Computed values

Calculations on a sheet of Hf3ZrS2Se6 in Pm (2 layers) with HSE06+D3 yield a mean nearest-neighbor separation of 2.608 Å, a z_max − z_min of the atomic positions of 9.491 Å and an average interlayer distance d of 6.286 Å. With DFT-HSE06, we obtain for the (10-10) surface of SrTe in P63/mmc (15.9 Å film) a surface energy of 0.46 J/m^2. With DFT-r2SCAN, we obtain for a neutral Bi monovacancy (V_Bi) (next to 2 S and 4 Te) in a sheet of Bi₂Sb₂STe₅ (supercell size: 20 atoms) (remark: doubtful: the cell, or its vacuum, may be too small for this result) a mean outward relaxation of the nearest neighbours around the defect of 0.197 Å and a maximum displacement of a host atom from its unrelaxed position of 0.977 Å. Calculations on the (1 1 0) facet of ZrFeRhGa in F-43m, cubic (slab thickness = 6.5 Å) with DFT-PBEsol (remark: doubtful) yield a vacuum work function of 4.36 eV. With DFT-PBEsol, we obtain for the (11-20) surface of BaPd2Ga in R-3m (4.4 Å film) a vacuum work function of 3.69 eV. With DFT-PBEsol, we obtain for the (010) surface of InAlN2 in Pna21 (13.3 Å film) an EA of 4.31 eV. Calculations on Y₂SSeH₂ in P-3m1, trigonal with SG4 (remark: doubtful: it includes the strain energy of another functional's geometry) yield a ΔHf of -1.52 eV atom⁻¹. With r²SCAN+D3(BJ), we obtain for In₅P₃Sb₂ in C2, monoclinic an orientationally averaged effective hole mass (harmonic average) of 0.095 m₀.